DFT results

DFT-LDA gives neutral S on the W site (S_{W}) in a sheet of WS₂ (supercell size: 36 atoms) an ionization potential (IP) of 5.59 eV.

GGA-PBE gives GaCuAsCl in Cc a lattice constant a of 8.513 Å, a unit-cell parameter b of 7.915 Å, a lattice parameter c of 7.041 Å, a mass density of 4.152 g/cm³, an avg. NN distance rNN of 2.352 Å and an interaxial angle β in the conventional cell of 124.7 deg.

GGA-PBE predicts that Sn substituting for Zr in rock-salt ZrN in Fm-3m (1 in 16) has a DOS within ~0.4 eV of EF of 0.332 states/eV per atom.

HSE06@PBE gives an InNaS₂(112̄0) slab in R3̄m (slab thickness = 5.7 Å) a calculated minimum direct band gap of 2.451 eV.

GGA-PBE gives an orthorhombic MgSiN₂(010) slab (slab thickness = 6.5 Å) a surface energy σ of 1.91 J/m².

PET-MAD-S 1.6 (machine-learned potential) predicts that a diamond cubic Si(001) slab in Fd3̄m (21.8 Å film with H-terminated surfaces) has a surface energy γ relative to the bulk crystal and gas-phase H₂ of 0.604 J/m².

GFN1-xTB (tight binding) gives an As dopant on a S site (As_{S}) (site 3 of 4) in ReMo₃S₈ in Pmm2 (dopant: As, 6.25%) (remark: doubtful: it relaxed to a cell whose proportions differ from the given one's by over 8%) a DOS within ~0.4 eV of EF of 0.203 states/eV per atom.

GGA-PBE predicts that a neutral Te vacancy in Ce2S2Te in P-3m1 (30-atom cell, from the pure elements) has a formation energy of 3.17 eV.